{"formula": "oxygen vacancy close to the interface between amorphous Al2O3 and (-201) β-Ga2O3", "case": "within non-crystalline Al2O3, 1.0 Å from interface no. 2", "xc": "HSE06", "remark": "one site in one model; one charge is only metastable; a lower structure may be missing; this method missed its lab check", "defect transition energy (+2/+1) measured upward from the top of the β-Ga2O3 valence band [eV]": 5.06, "defect transition energy (+2/0) measured upward from the top of the β-Ga2O3 valence band [eV]": 4.54}
{"formula": "Ti substituting for Ru at the Σ5 (210)[001] symmetric tilt grain boundary in RuAl with the CsCl structure", "case": "area per solute atom of 1.19 nm²", "xc": "PBEsol", "remark": "not checked against measurements", "minimum segregation energy over all sites, relative to a substitutional site in bulk RuAl (negative if bound) [eV]": -1.91}
{"formula": "gaseous Re(CH3CH(CH3)O)Cl4", "xc": "PBE0-D3(BJ)//ωB97X-D3(BJ)", "remark": "the singlet is spin-contaminated, so the true gap may be twice this; strong spin-orbit coupling is left out", "relative energy of the singlet (triplet taken as zero) [kJ mol⁻¹]": 29.3}
{"formula": "isolated Rh atom adsorbed at the B-type ledge of Pd(111) (triangular microfacet geometry)", "xc": "r²SCAN+rVV10", "remark": "this method missed its lab check on barriers; the adatom is metastable, as it's lower once it enters or rearranges the surface; the slab's magnetism may be an artefact", "diffusion barrier for hops on the terrace above the step [eV]": 0.064, "barrier to adatom hopping along the ascending step edge, on the lower terrace side [eV]": 0.437, "step-descent barrier by hopping, from the upper step edge [eV]": 0.711, "saddle-point energy for hopping down the step relative to the terrace-diffusion saddle point [eV]": 0.647, "downhill exchange barrier at the step, from the upper edge [eV]": 0.085, "Schwoebel barrier for exchange at the step edge (descent saddle less terrace saddle) [eV]": 0.021}
{"formula": "reaction Ru(Me-amd)2(CO)2* → Ru(Me-amd)(CO)2* + Me-amd* on Ru(0001) precovered with 12.6 Si per nm²", "case": "1.59 nm² cell, Me-amd: N,N'-dimethylacetamidinate", "xc": "harmonic transition-state theory on optB88-vdW//rev-vdW-DF2", "remark": "the same calculation in rev-vdW-DF2 missed its lab check on clean surfaces' barriers; the surface itself rearranges; an adsorbed state may be short-lived; the layer has a lower arrangement that the search missed; the search may have missed a lower arrangement of the layer; the path may rise further; only an estimate, as no saddle converged; may be too fast, as any rise to the separated fragments isn't counted", "log10 of the rate constant of the forward reaction in s⁻¹ at 200 °C": 12.4, "log10 of the rate constant of the forward reaction in s⁻¹ at 300 °C": 12.4, "log10 of the rate constant of the forward reaction in s⁻¹ at 400 °C": 12.5}
{"formula": "CO2/NiAl(100) (Al-terminated)", "xc": "detailed balance with unit sticking on optB88-vdW//rev-vdW-DF2", "remark": "the same calculation in rev-vdW-DF2 missed its lab check on binding energies", "log₁₀ of the desorption rate coefficient in s⁻¹ at 200 °C": -6.8, "log₁₀ of the desorption rate coefficient in s⁻¹ at 300 °C": -2.8, "log₁₀ of the desorption rate coefficient in s⁻¹ at 400 °C": 0.1}
{"formula": "dissociative electron ionisation of an isolated MoCl5(NiPr2) molecule giving neutral MoCl4(NiPr2), Cl⁺ and 2 outgoing electrons", "xc": "B2GP-PLYP-D3(BJ)//ωB97X-D3(BJ)", "remark": "not checked against measurements; spin-contaminated", "0 K thermochemical threshold energy [eV]": 13.83}
{"formula": "CCCHCO adsorbate on Ir(100)", "xc": "rev-vdW-DF2", "q_Bader(ads) [e]": -0.64, "ΔΦ_ads at an area of 1.19 nm² per adsorbate [eV]": -0.02, "upper end of the adsorbate's harmonic vibrational spectrum [cm⁻¹]": 3032}
{"formula": "ScAl", "sg": "Pm-3m, #221", "case": "V_Sc–B complex, B with 4 Al and 3 Sc neighbors", "xc": "r2SCAN", "remark": "rough, from a coarse k-mesh", "relaxation volume ΔV_rel [Å^3]": -6.7}
{"formula": "NbSi2", "sg": "P6222", "case": "Cd migration by the vacancy mechanism, on Si's site, paired with a vacancy of Si", "xc": "optB86b-vdW on r²SCAN geometries", "remark": "not checked against measurements; activation energies built on it missed their lab check", "migration energy along [001] [eV]": 0.88, "upper-bound activation energy for migration in three dimensions [eV]": 0.97, "highest saddle-point energy for solute jumps, relative to the most stable solute–vacancy pair [eV]": 0.51}
{"formula": "reaction Rh(CH2CHCHCH2)(Cp)* + O* → Rh(CH2CHCHCH)(Cp)* + OH* on Rh(100)", "xc": "r²SCAN+rVV10//rev-vdW-DF2", "remark": "the same calculation in rev-vdW-DF2 missed its lab check; an adsorbate's ring lies on the surface, and has nearly left its metal", "energy barrier measured from the isolated adsorbed reactants [eV]": 1.25}
{"formula": "amorphous GaZnO_x (Ga/Zn = 1/2)", "case": "Zn atom (with a share of the trapped electrons; neighbours O at 2.05, 2.07 and 2.12 Å; nearest metal Zn at 2.38 Å; 1.41 Å from the defect) at an O vacancy with one H 4.0 Å away (charge -1; as H on metal; the missing O was bonded to 1 Ga and 2 Zn; the metals nearest to the vacant site are Zn at 1.4 Å, Zn at 1.7 Å, Ga at 2.1 Å, Ga at 3.1 Å and Zn at 3.2 Å)", "xc": "r2SCAN", "remark": "a learned potential made the glass; metals trap two of the electrons, and in HSE06 such forms are almost never as stable as charge +1", "number of s electrons gained within the atom's sphere on introducing the defect": 0.08}
{"formula": "monoclinic HfO2", "sg": "P21/c, #14", "case": "defect pair of a calcium dopant on a hafnium site and a niobium dopant on a hafnium site, most stable configuration of each charge state", "xc": "r2SCAN", "remark": "the pair may not be bound; the supercell may bias an open shell's anisotropy; not checked against measurements", "lowest diagonal component of the elastic dipole tensor in its principal axes, for charge state -3 and a Fermi level at the valence band edge (positive if it swells the crystal) [eV]": 9.7, "middle eigenvalue of the elastic dipole tensor, charge state -3, EF at the valence band maximum (positive for lattice expansion) [eV]": 12.0, "maximum principal elastic dipole, charge -3, EF − E_VBM = 0 (positive for expansion) [eV]": 24.1}
{"formula": "SiH3SiH2SiH2 adsorbed on silicon-terminated PtSi(011) (lattice axes b < a < c) with a precoverage of 5.1 F per nm²", "case": "1.58 nm² surface supercell", "xc": "rev-vdW-DF2", "q_Bader(ads) [e]": 0.40, "change in work function due to adsorption [eV]": -0.26, "upper end of the adsorbate's harmonic vibrational spectrum [cm⁻¹]": 2178}
{"formula": "orthorhombic SrBi2Ta2O9", "sg": "Cmc21, #36", "case": "manganese dopant on a strontium site, chemical potentials referenced to the elemental phases", "xc": "rev-vdW-DF2 with HSE06 band edges", "remark": "not checked against measurements", "formation energy for EF in the middle of the band gap [eV]": 4.69, "favored charge state for the Fermi level at the gap center [e]": 1}
{"formula": "InP", "sg": "F-43m, #216", "case": "vacancy on the In sublattice at the P core of the perfect 60° dislocation, Burgers vector 1/2⟨110⟩, line along ⟨110⟩, glide plane (111), core structure: glide set, with a 5/7 ring and a single period, one defect per 16.7 Å of line", "xc": "r2SCAN", "remark": "this method missed its lab check in Si; the core shifts or is rebuilt, so it depends on the defects' spacing; includes the potential of a charged line, which depends on the cell; a neighbour fills the vacancy at the core or in the bulk", "Eb to the dislocation (q = +1, Eb > 0 attractive) [eV]": 1.87}